Computed values

r2SCAN+U predicts that V2MnTl3F9 [P-3m1, no. 164] has an electron eff. mass (ab plane) of 0.47 m0 and a me* along c of 0.46 m0.
r2SCAN+U+rVV10 gives Fe2Tl2Cl7 [Cm, no. 8] an electron mass 4° off the ab-plane normal of 8.9 m0, a conduction-band effective mass along b of 28 m0 and a me* at 4° from a of 37 m0.
r2SCAN+rVV10 predicts that PrLa2Na3Te6 [C2/m, no. 12] has an electron mass 4° off the ab-plane normal of 0.54 m0 and a conduction-band effective mass normal to that direction of 0.47 m0.
r2SCAN meta-GGA gives PuAgBa2O6 [C2/m, no. 12] an electron mass 3° off the ab-plane normal of 8.0 m0, a me* at 3° from a of 9.4 m0 and a conduction-band effective mass along b of 10 m0.
r2SCAN+rVV10 gives C14H12F2N4O4 [Cc, no. 9] an effective electron mass at 8° to the c direction of 14 m0, an electron eff. mass (8° off the (100) normal) of 31 m0 and a conduction-band effective mass along b of 39 m0.
r2SCAN meta-GGA gives OsLiNa4O6 [C2/m, no. 12] a me* at 20° from a of 2.7 m0, an electron mass 20° off the ab-plane normal of 5.8 m0 and a conduction-band effective mass along b of 35 m0.
r2SCAN+rVV10 predicts that Pb2KCs2Cl7 [I4/mmm, no. 139] has an electron eff. mass (ab plane) of 0.30 m0 and a me* along c of 6.3 m0.
r2SCAN+rVV10 predicts that Tl2TeO3 [P21/c] has a conduction-band effective mass along b of 0.78 m0, an electron mass 4° off the ab-plane normal of 0.92 m0 and a me* at 4° from a of 2.7 m0.
r2SCAN meta-GGA gives CsMgCl3·6H2O [C2/c, no. 15] a conduction-band effective mass along b of 0.48 m0 and a conduction-band effective mass normal to that direction of 0.49 m0.
r2SCAN+U gives Os2NiBa3O9 [P-3m1, no. 164] an electron eff. mass (ab plane) of 3.6 m0.
r2SCAN+rVV10 gives AlPTe4 [P-42c, no. 112] an electron eff. mass (ab plane) of 0.57 m0 and a me* along c of 0.41 m0.
r2SCAN+rVV10 gives ZnB2C8N8 (zinc tetracyanoborate) [P-3m1, no. 164] an electron eff. mass (ab plane) of 2.3 m0 and a me* along c of 1.5 m0.